compound & symmetry & case & method & remark & result \\
\hline
bixbyite In2O3 & Ia-3 & S on O's site, charge +3, spin 1/2, about C1 symmetry, nucleus: In with 5 O at 2.07 to 2.25 Å and 1 S at 2.63 Å, 2.63 Å from the atom with the most spin & DD-PBE0 on HSE06 geometries & this charge is never the stable one & quadrupolar coupling constant C_Q of ¹¹⁵In 234 MHz; Voronoi spin population of the atom -0.001 electrons \\
aqueous exchange reaction with reactants H3PO4 + Zr(OH)3(NHZr(OH)3) and products Zr(OH)3(OP(O)(OH)2) + Zr(OH)3(NH2) & - & undissociated molecules at 1 mol/L in pure water, no explicit solvent & DLPNO-CCSD(T)/CBS//B3LYP-D4 plus ωB97M-V/SMD solvation & checked against only a few measurements & Gibbs free energy of reaction at 25 °C -102.0 kJ/mol \\